Simulation summary

| crystal | space group | functional | unit-cell edge length a [Å] | c lattice constant [Å] | density [g cm⁻³] | average nearest-neighbor distance [Å] | min. O–1NN distance [Å] | longest O–X distance (X = first-shell neighbor) [Å] |
|---|---|---|---|---|---|---|---|---|
| NaLiNb2O6 | R3 | DFT (PBE) | 5.393 | 14.00 | 4.402 | 1.960 | 1.885 | 1.886 |